Computed values

r²SCAN+rVV10 run on clean CoSi2(111) surface with Si–Co–Si trilayer termination, surface Si atom (bonded to 3 Co and 3 Si, and to C of the adsorbate; level with the adsorbate-free surface's top heavy atom) beside reacted GaEt3 (split into C4H10Ga (on Co and Si) and C2H5 (on Si)), coverage 0.91 per nm² (remark: other products may be lower) finished: shortest bond length Si-Co = 2.32 Å, longest bond length Si-Co = 2.34 Å, shortest bond length Si-Si = 2.59 Å, longest bond length Si-Si = 2.60 Å, bond length Si-C (to the adsorbate) = 1.91 Å